First-principles data

compound  space group  case  theory  remark  calculated band gap [eV]
monoclinic AlLuO3  P21/m, #11  -  PBE  -  3.90
monoclinic Pt4Ni4GeSi7  Pm, #6  -3.6% biaxial strain in the (001) plane  r2SCAN  -  0.00
rhombohedral ZnSiN2 (zinc silicon nitride)  R3m, #160  -  PBE0@PBE  -  2.75
trigonal Ru4Ir3  P3m1, #156  at 6 GPa  WC  -  0.00
hexagonal CaAgAs  P63/mmc, #194  -  rSCAN  doubtful: the gap is so narrow that the bands may be crossed or inverted  0.13
orthorhombic Li2Ga  Cmcm, #63  +1.5% biaxial strain in the (010) plane  r2SCAN  -  0.00
rhombohedral Ba2PCl  R-3m, #166  -  PBE  -  1.01
orthorhombic SiPBr  Ima2, #46  -  HSE06  -  1.61